## In4N3As(11-20) [#156], 5.5 Å slab
r²SCAN+D3(BJ)-ATM results
VBM depth below vacuum: 5.1 eV

## ordered InP0.5Sb0.5 [#156], neutral P vacancy (site 1 of 3), pure-element reservoirs, 36-atom supercell
PBEsol+D3(BJ) results
remark: doubtful: it includes the strain energy of another functional's geometry
defect formation enthalpy ΔHf: 1.9 eV

## Ca2Pd2Si [Fdd2], Hf substituting for Ca, 1 in 12
PBEsol results
substitution energy: 1.3 eV

## Zn3BeSeTe3(010) [#8], 4.1 Å slab
HISS results
VBM depth below vacuum: 6.6 eV